{"compound": "amorphous In-Zn oxide (In:Zn = 5:1)", "system": "In atom (bonded to 5 O; 2.42 Å from the defect) at an O vacancy (charge +2; the missing O was bonded to 4 In; nearest metals In at 2.1 Å, In at 2.4 Å, In at 2.6 Å, In at 3.1 Å and In at 3.1 Å)", "method": "HSE06 on r²SCAN geometries", "remark": "such values missed their lab check, which had only other elements; a learned potential made the glass", "¹¹⁵In quadrupolar coupling constant C_Q [MHz]": -178}
{"compound": "amorphous Ga-Zn-O with Ga:Zn = 1:5", "system": "Zn atom (bonded to 4 O; 2.45 Å from the defect) at interstitial H (charge +1; as a hydroxyl; nearest metals Zn at 2.4 Å, Zn at 2.5 Å, Zn at 2.6 Å, Zn at 2.8 Å and Zn at 2.8 Å)", "method": "HSE06 on r²SCAN geometries", "remark": "such values missed their lab check; a learned potential made the glass", "C_Q(⁶⁷Zn) [MHz]": 17.6}
{"compound": "gaseous GeF", "system": "name: fluorogermylidyne radical", "method": "binary-encounter-Bethe (BEB) theory on G0W0 levels//ωB97X-D3(BJ)", "remark": "not checked against measurements", "total electron-impact ionization cross section at 50 eV [Å²]": 4.61, "total electron-impact ionization cross section at 70 eV [Å²]": 4.79, "total electron-impact ionization cross section at 100 eV [Å²]": 4.64, "total electron-impact ionization cross section at 200 eV [Å²]": 3.71, "total electron-impact ionization cross section at 500 eV [Å²]": 2.22, "total electron-impact ionization cross section at 1000 eV [Å²]": 1.36}
{"compound": "Al–N(CH3)2 bond cleavage in Al(N(CH3)2)Br* to AlBr* + N(CH3)2* on the Al-terminated (110) surface of D023-ZrAl3", "method": "rev-vdW-DF2", "remark": "this method puts whole depositions too far uphill", "reaction energy with each species adsorbed separately [eV]": 0.17}
{"compound": "a single Pb adatom on bare α-Al2O3(0001)", "method": "r²SCAN+rVV10", "nearest-neighbor O distance at the lowest-energy site [Å]": 2.36, "adsorption height at the most stable site, measured from the clean surface's topmost atom [Å]": 1.88, "Bader charge in the most favourable adsorption site [e]": 0.49, "magnitude of the adatom's Hirshfeld magnetic moment (spin only) at the lowest-energy site [μ_B]": 0.04}
{"compound": "Cu_Si substitution at the coincidence-site-lattice interface between tetragonal MoSi2(110) and β-Si3N4(0001)", "system": "substituting on the most compressed Si site, one solute atom per 0.53 nm², matched at 3:1 surface cells, rotated by 29.9°, Si3N4 strained by 3.1% and 2.8%", "method": "r2SCAN meta-GGA", "remark": "not checked against measurements; an idealized interface, with no sites tried inside the Si3N4", "segregation energy from substitutional solution in the MoSi2 bulk (negative when the solute is bound) [eV]": 0.67}
{"compound": "hydrogen interstitial (H_i) in amorphous In-La oxide with In:La = 5:1", "system": "averaged over sites", "method": "HISS", "remark": "a learned potential made the glass; not checked against measurements; some of its traps are shallow in r2SCAN, and may ionise in a larger cell", "trap depth Ec − Et (+/−) [eV]": -0.39, "thermodynamic transition level ε(+1/-1) measured downwards from the CBM, after any downhill hop in each charge state [eV]": -0.39}
{"compound": "Si(100)-2×1 fully covered by H-Si-Si-H dimers", "system": "one impact of a neutral 15 eV Ar atom, θi = 0°, b = 1.92 Å from Si at −1.2 Å and 0.14 Å from Si at −2.5 Å relative to the top, T_slab = 0 K, depth positive below the host's top atom and negative above", "method": "r²SCAN molecular dynamics", "remark": "one trajectory, not a mean", "rise in potential energy 499.3 fs into the simulation [eV]": 4.18, "rise in potential energy 541.1 fs into the simulation [eV]": 5.62}
{"compound": "polar orthorhombic (Pca21) Hf0.5Zr0.5O2 with Sr on 3.12% of the cation sites and compensating vacancies on 1.56% of the O sites", "system": "uniform switching with polar-spacer interchange, (111) film, ε_biax = +2%, one quasirandom Zr16Hf15SrO63 cell", "method": "r²SCAN+rVV10", "anion switching displacement relative to the cations (mean) [Å]": 0.500, "path-averaged Z* per anion [e]": -1.96}
{"compound": "adsorbed 1,3-cyclohexadiene on Ru(0001) at a CO precoverage of 7.9 nm⁻²", "system": "1.02 nm² cell, chd: 1,3-cyclohexadiene", "method": "rev-vdW-DF2", "net Bader charge of the adsorbate [e]": -0.02, "ΔΦ (after minus before adsorption) [eV]": -0.51, "ω_max of the adsorbate (harmonic) [cm^-1]": 3173}
{"compound": "amorphous In-Ga-Zn oxide (In:Ga:Zn = 1:4:1)", "system": "Ga atom (bonded to 4 O; 3.45 Å from the defect) at interstitial H (charge +1; as a hydroxyl; nearest metals Ga at 2.4 Å, Ga at 2.4 Å, Ga at 2.8 Å, Zn at 3.0 Å and Ga at 3.1 Å)", "method": "r2SCAN meta-GGA", "remark": "not checked against measurements; a learned potential made the glass; without the cell's charged background, about 0.2 eV higher per unit of positive charge; with the core hole its sign may differ", "ΔEB(Ga 1s, initial state) with respect to the pristine-film Ga average [eV]": -0.10, "initial-state gallium 1s core-electron binding energy minus that of the same atom without the defect [eV]": 0.15}
{"compound": "orthorhombic PtSi", "space_group": "Pnma, no. 62", "system": "decohesion between adjacent (001) planes, MnP-type cell with c > a > b, cleaved at a 0.98 Å layer spacing, leaving Si atoms topmost on each face", "method": "r2SCAN meta-GGA", "remark": "in r2SCAN the structure is unstable, or nearly so, even before it's strained", "rigid-body separation energy E_sep at a crack opening of 0.15 Å [J m-2]": 0.128, "rigid-body separation energy E_sep at a crack opening of 0.3 Å [J m-2]": 0.429, "rigid-body separation energy E_sep at a crack opening of 0.45 Å [J m-2]": 0.807, "rigid-body separation energy E_sep at a crack opening of 0.52 Å [J m-2]": 0.992, "rigid-body separation energy E_sep at a crack opening of 0.6 Å [J m-2]": 1.203, "rigid-body separation energy E_sep at a crack opening of 0.8 Å [J m-2]": 1.703}
{"compound": "partially F-terminated AlN(0001) (three F to every four top Al atoms)", "system": "N atom (bonded to 2 C and Hf; one of 2 alike) of intact adsorbed Hf(NMe2)4, areal coverage of 1.00 per square nanometer", "method": "PBEsol ΔSCF on r²SCAN+rVV10 geometries", "remark": "not checked against measurements; the slab has an unscreened polarization field; partly dissociated, with a bond stretched by over 18%; a bond of the surface opens", "N 1s BE shift from N attached to 2 C and one Hf in TDMAHf vapor [eV]": 0.54}
{"compound": "zinc interstitial in amorphous La2Si2O7", "system": "charge state q = +2, arithmetic mean over cells", "method": "DD-PBE0 on r²SCAN geometries", "remark": "not checked against measurements; a learned potential made the glass; a lower path may be missing", "barrier for 10 Å migration out of its deepest site [eV]": 2.53}
{"compound": "adsorbate-free Cu(111)", "system": "Si atom (bonded to 2 H and 2 N, and to 2 Cu of the surface) of intact adsorbed SiH2(NMe2)2, areal coverage of 1.14 per square nanometer", "method": "RPBE ΔSCF on r²SCAN+rVV10 geometries", "remark": "its lab check passed, but had no case like this", "Si 2p3/2 core-level binding energy (CLBE, Fermi-level reference, aligned to one measured peak) [eV]": 100.80}
{"compound": "bare amorphous InGaZnO4", "system": "band of the symmetric C-H stretch of CH3 bonded to two Zn (one mode per cell) at the reacting site after the step AlMe2* → AlMe* + Me* (earlier: AlMe3 monomer dissociates at its bond to Me), 1.2 nm² cell", "method": "r²SCAN+rVV10", "remark": "not checked against measurements; one small patch, and a learned potential made the glass; the product may have lower forms", "surface-normal component of the infrared intensity per cell [km/mol]": 0.6}
{"compound": "near-interface S_C in SiO2/4H-SiC (polar faces)", "system": "1.2 Å from the SiO2/4H-SiC(0001) interface (Si face, interface 1), on the SiC side, site bonded to 4 Si", "method": "TASK", "remark": "one site in one model; shallow levels aren't counted", "stable charge state at the VBM of 4H-SiC [e]": 2, "defect charge state with the Fermi level at the conduction band edge of 4H-SiC [e]": 0.00}
{"compound": "bond scission in Rh(CH2CHCH2)(CO)2* to give Rh(CO)2* and CH2CHCH2* on Rh(111) with a pre-existing CO adlayer of density 7.9 nm⁻²", "system": "1.01 nm² of surface per periodic cell", "method": "harmonic transition-state theory on rev-vdW-DF2", "remark": "this method missed its lab check on clean surfaces' barriers; the barrier may be too high, as the path starts above the reactants' lowest state; the layer rearranges into a higher form than its reference, and a lower one may exist; a lower path may have been missed; may be too fast, as any rise to the separated fragments isn't counted", "base-10 logarithm of the forward reaction rate constant in s⁻¹ at 200 °C": -7.5, "base-10 logarithm of the forward reaction rate constant in s⁻¹ at 300 °C": -3.3, "base-10 logarithm of the forward reaction rate constant in s⁻¹ at 400 °C": -0.4, "log10 of the reactive uptake coefficient at 300 °C, excluding site blocking by the layer": -4.9}
{"compound": "amorphous Ga-Zn-O with Ga:Zn = 2:1", "system": "Zn atom (with a share of the trapped electrons; neighbours O at 2.10, 2.12 and 2.14 Å; nearest metal Ga at 2.43 Å; 4.0 Å from the defect) at interstitial H (charge -1; as a hydroxyl; nearest metals Ga at 2.4 Å, Zn at 2.7 Å, Ga at 2.8 Å, Ga at 3.0 Å and Ga at 3.0 Å)", "method": "HSE06 ΔSCF on r²SCAN geometries", "remark": "not checked against measurements; a learned potential made the glass; metals trap two of the electrons; without the cell's charged background, about 0.2 eV higher per unit of positive charge", "zinc 2p core-level binding energy minus its mean value in the film without defects [eV]": 0.12}
{"compound": "wurtzite GaN", "space_group": "P63mc", "system": "P on N's site next to interstitial F, charge +1, Cs symmetry, atom: the defect's P, with 1 F and 3 Ga as neighbours", "method": "r2SCAN meta-GGA", "Einstein frequency along the stiffest axis (all other atoms fixed) [cm^-1]": 492, "ν̃_E (intermediate-stiffness axis, all other atoms fixed) [cm^-1]": 432, "lowest principal Einstein frequency of the atom with the rest of the lattice held fixed [cm^-1]": 392}
{"compound": "polar orthorhombic (Pca21) Hf0.5Zr0.5O2 with Pr on 12.5% of the cation sites and compensating vacancies on 3.12% of the O sites", "system": "fully relaxed (zero stress), one Hf14Zr14Pr4O62 SQS realization, single ferroelectric domain, Voigt axes 1 ∥ long lattice vector and 3 ∥ P counted from fluorite", "method": "r²SCAN+rVV10", "remark": "not checked against measurements", "second-order elastic constant C11 [GPa]": 313, "second-order elastic constant C22 [GPa]": 357, "second-order elastic constant C33 [GPa]": 359, "second-order elastic constant C23 [GPa]": 129, "second-order elastic constant C13 [GPa]": 113, "second-order elastic constant C12 [GPa]": 140}
{"compound": "C", "space_group": "Fd-3m", "system": "B on C's site next to B on C's site, charge -1, spin 1/2, about D3d symmetry, nucleus: C with 4 C at 1.53 to 1.55 Å, 2.44 Å from the atom with the most spin, mean of 6 alike", "method": "r²SCAN on HSE06 geometries", "remark": "in a test radical the isotropic part was over 25% off the all-electron value", "A_iso(¹³C) [MHz]": 21.0, "b(¹³C) (where A∥ = a + 2b) [MHz]": 4.08}
{"compound": "intergranular magnesium diffusion along the Σ3(112)[1-10] symmetrical tilt boundary in fcc aluminum", "method": "RPBE", "remark": "the same calculation in r2SCAN missed its lab check; may depend on the cell's width", "energy barrier for Mg interstitial or interstitialcy migration along [1-10] [eV]": 0.68}
{"compound": "layered hexagonal AlN co-doped with 12.5 cat% Sr and 12.5 cat% Hf, held flat", "system": "cell and ions relaxed to zero stress, single Al36Sr6Hf6N48 SQS cell", "method": "r²SCAN+rVV10", "V per cation [Å^3]": 22.92, "lattice parameter ratio c/a": 1.222}
{"compound": "beta-Si3N4", "space_group": "P63/m, no. 176", "system": "hydrogen on the nitrogen site (H(N)), 2c (on the threefold axis) N site, charge -2, H relaxed off the site, like an interstitial beside a vacancy, no free-carrier scattering, 1e20 defects/cm³, 300 K, relaxation-time approximation", "method": "PBEsol (partly with r²SCAN force constants) + T-matrix and Boltzmann transport", "remark": "the same calculation in r2SCAN missed its lab check on dopants that give free carriers; the defect's scattering is probably a little low; this method makes the pure crystal's conductivity far too high; rough, as an atom is too loosely held to be harmonic", "frequency below which phonons carry 50% of the heat [THz]": 3.3, "phonon MFP at 50% thermal conductivity accumulation [nm]": 250}
{"compound": "SiI3OCH3 on the Si-terminated (10-12) surface of NbSi2 precovered with 11.7 O/nm²", "system": "1.53 nm² of surface per periodic cell", "method": "optB88-vdW//rev-vdW-DF2", "remark": "the same calculation in rev-vdW-DF2 missed its lab check on clean surfaces; the surface itself rearranges; the layer has a lower arrangement that the search missed; may include a further rebuilding of the surface", "energy of adsorption (negative = exothermic) [eV]": -1.02}
{"compound": "amorphous In-Ga-O with In:Ga = 1:1", "system": "H atom (neighbours In at 1.74 Å (which has 4 O); nearest O at 2.60 and 2.67 Å) at an O vacancy with one H 2.1 Å away (charge -1; as H on metal; the missing O was bonded to 2 In and 1 Ga; the metals nearest to the vacant site are Ga at 1.6 Å, In at 2.0 Å, In at 2.2 Å, In at 3.7 Å and Ga at 3.7 Å)", "method": "HSE06 on r²SCAN geometries", "remark": "such values missed their lab check, which had only other elements; a learned potential made the glass; it may ionize in a larger cell; metals trap two of the electrons, and in HSE06 such forms are almost never as stable as charge +1", "nuclear quadrupole coupling constant C_Q of ²H [MHz]": 0.059, "quadrupole asymmetry parameter η": 0.17}
{"compound": "amorphous 5:1:6 indium-gallium-zinc oxide", "system": "In atom (neighbours O at 2.01, 2.05, 2.25 and 2.54 Å; nearest metal In at 3.24 Å; 2.13 Å from the defect) with the most spin in its sphere at an O vacancy (charge +1; the missing O was bonded to 2 In and 2 Zn; nearest metals Zn at 2.1 Å, In at 2.1 Å, Zn at 2.2 Å, In at 2.3 Å and Ga at 3.7 Å)", "method": "LAK on r²SCAN geometries", "remark": "not checked against measurements; a learned potential made the glass; the structure isn't a minimum in HSE06; it may ionize in a larger cell; the isotropic part lacks core polarization; this form is never the stable one in HSE06", "a_iso(¹¹⁵In) [MHz]": 2572, "¹¹⁵In hyperfine interaction along the principal axis of weakest coupling [MHz]": 2503, "¹¹⁵In hyperfine coupling tensor principal component (intermediate in magnitude) [MHz]": 2506, "strongest principal hyperfine coupling to the indium-115 nucleus [MHz]": 2706}
{"compound": "ferroelectric orthorhombic (Pca2_1) Hf0.5Zr0.5O2(111) sandwiched between short-circuited Rh(111) electrodes", "system": "6 cation planes thick, ordered alloy, fcc Rh strained to fit the film, abrupt single-domain model, polarization counted from cubic fluorite, with 1/2 O removed and 1/2 N added for each outermost cation at its top interface, polarized away from the top interface", "method": "PBEsol on r²SCAN+rVV10 geometries", "remark": "not checked against measurements", "through-thickness electric field in the film (positive along P, negative against it) [MV/cm]": 1.9}
{"compound": "amorphous In-Ga-O with In:Ga = 2:1", "system": "O atom (bonded to 4 In; 2.93 Å from the defect) at an O vacancy holding one H (charge +1; as H on metal; the missing O was bonded to 2 In and 1 Ga; nearest metals Ga at 1.9 Å, In at 2.1 Å, In at 2.7 Å, In at 3.3 Å and In at 3.5 Å)", "method": "LAK on r²SCAN geometries", "remark": "such values missed their lab check; a learned potential made the glass", "¹⁷O C_Q [MHz]": 1.77}
{"compound": "gas-phase conversion of Al(CH3)3 to Al(CH3)2(PH2) via protonolysis by PH3 with release of CH4", "method": "ωB97M-V//ωB97X-D3(BJ)", "ΔHr(T = 298 K) [kJ/mol]": -46.7, "reaction Gibbs energy ΔrG at 100 °C and 1 bar [kJ/mol]": -47.1, "reaction Gibbs energy ΔrG at 200 °C and 1 bar [kJ/mol]": -47.5, "reaction Gibbs energy ΔrG at 300 °C and 1 bar [kJ/mol]": -47.8, "reaction Gibbs energy ΔrG at 400 °C and 1 bar [kJ/mol]": -48.2}
{"compound": "polar orthorhombic HfO2", "space_group": "Pca21, no. 29", "system": "nitrogen–titanium defect pair (N(O)–Ti(Hf)), charge 0, spin 1/2, on the O site with 3 Hf at a mean 2.10 Å, about C1 symmetry, nucleus: O with 3 Hf at 2.02 to 2.16 Å, 2.69 Å from the atom with the most spin", "method": "HSE06 hybrid DFT", "remark": "this charge is never the stable one; the electron may be partly the host's own", "oxygen-17 hyperfine interaction tensor eigenvalue closest to zero [MHz]": -5.92, "intermediate-magnitude principal value of the ¹⁷O hyperfine tensor [MHz]": -5.98, "largest-magnitude principal value of the ¹⁷O hyperfine tensor [MHz]": -24.7, "core spin-polarisation contribution to A_iso(¹⁷O) [MHz]": 4.99}